Simulation summary

r²SCAN predicts that a neutral O interstitial in Rb2As3 in Fmmm (30-atom cell) has a theoretical largest energy gap near the Fermi level of 0.349 eV and a theoretical highest occupied to lowest unoccupied eigenvalue gap of 0.349 eV.
GW (G0W0 from r²SCAN) predicts that a neutral O vacancy (site 2 of 3) in BaGeAs2O8 in C2/m (36-atom cell) has a theoretical largest energy gap near the Fermi level of 5.807 eV and a theoretical highest occupied to lowest unoccupied eigenvalue gap of 5.807 eV.
DD-r²SCANH gives Ba2LaNbO6 in C2/m, #12 a theoretical largest energy gap near the Fermi level of 5.453 eV and a theoretical highest occupied to lowest unoccupied eigenvalue gap of 5.453 eV.
optB88-vdW gives a Hf(Pt) center in PtN2 in Pa-3, #205 (substituted fraction x = 1/8) a theoretical largest energy gap near the Fermi level of 0.601 eV and a theoretical highest occupied to lowest unoccupied eigenvalue gap of 0.601 eV.
HSE06 predicts that a Zn(Al) center (site 5 of 5) in In2GaAl5As8 in Pm, #6 (substituted fraction x = 1/10) has a theoretical largest energy gap near the Fermi level of 1.486 eV and a theoretical highest occupied to lowest unoccupied eigenvalue gap of 0.000 eV.
HSE06 gives Re substituting for Cu in Cu2ZnSnS4 in I-42m (1 in 8) a theoretical largest energy gap near the Fermi level of 0.624 eV and a theoretical highest occupied to lowest unoccupied eigenvalue gap of 0.000 eV.
HSE06+D3(BJ) gives a Ba(Ti) center in 1T-TiS2 (with 11.1% barium) a theoretical largest energy gap near the Fermi level of 0.429 eV and a theoretical highest occupied to lowest unoccupied eigenvalue gap of 0.000 eV. As measured, undoped TiS2 (C6, P-3m1) has an optical gap of 0.7 eV (298 K, Ti1+xS2, x near 0).
HSE06 predicts that a Cu(Ag) center (site 1 of 2) in Ag2HgBr2I2 in C2, #5 (substituted fraction x = 1/10) has a theoretical largest energy gap near the Fermi level of 2.181 eV and a theoretical highest occupied to lowest unoccupied eigenvalue gap of 2.181 eV.